DFT results

* BaCaSe2 (P63/mmc), on the lattice of BaCaS2: r²SCAN min. optical phonon freq. at Γ (imag. as negative) 65.50 cm-1, direction-averaged optical dielectric constant 5.365, polarization-averaged long-wavelength refractive index 2.316, birefringence (ne − no) 0.116
* trigonal AgBr6Cu (#149): SevenNet-l3i5 (machine-learned potential) (remark: doubtful: it relaxed to a cell whose proportions differ from the given one's by over 8%) elastic constant C11 24.79 GPa, elastic constant C12 19.95 GPa, elastic constant C13 15.98 GPa, elastic constant C33 22.56 GPa, elastic constant C44 -5.72 GPa
* orthorhombic ordered Hf0.75Ti0.25C (#47): PBEsol bulk modulus 250 GPa
* orthorhombic Al2RuZr (#63): PET-OMat-S (machine-learned potential) ΔEf -0.5 eV/atom